First-principles data

Crystal, System, Functional, Remark, Result
second transition state in the aqueous cleavage of the B-F bond of [B(OH)F2-F]⁻ by OH⁻, "3 further explicit waters, etchant at 1 mol/L, dissociative path; at this point: B-O forms", ωB97M-V/SMD//B3LYP-D4, continuum solvation is poor at so high a charge, IAO charge on the central B atom 0.98 e; leaving F atom charge (IAO) -0.72 e; B-O WBO (bond being formed) 0.27
intermediate in the aqueous cleavage of the B-F bond of [B(OH)F2-F]⁻ by OH⁻, "3 further explicit waters, etchant at 1 mol/L, dissociative path; at this point: with the bond broken and nothing in its place", ωB97M-V/SMD//B3LYP-D4, continuum solvation is poor at so high a charge, IAO charge on the central B atom 1.05 e; leaving F atom charge (IAO) -0.74 e
the intermediate in the aqueous cleavage of the B-F bond of [B(OH)3-F]⁻ by OH⁻, "3 further explicit waters, etchant at 1 mol/L, dissociative path; at this point: with the bond broken and nothing in its place", ωB97M-V/SMD//B3LYP-D4, continuum solvation is poor at so high a charge, IAO charge on the central B atom 0.94 e; leaving F atom charge (IAO) -0.74 e